Calculated properties

When the gas-phase reaction CaBr2 → CaBr + Br is calculated with PBE0-D3(BJ), the reactant Ca-Br distance to the leaving group is 2.600 angstrom, the total Wiberg-Mayer bond order to the leaving ligand is 0.40, the relaxed bond stiffness (inverse compliance) of the bond being cleaved is 130 N/m, the total Bader charge of the departing ligand in the reactant complex is -0.80 e and the electronic dissociation energy to frozen fragments is 435 kJ/mol.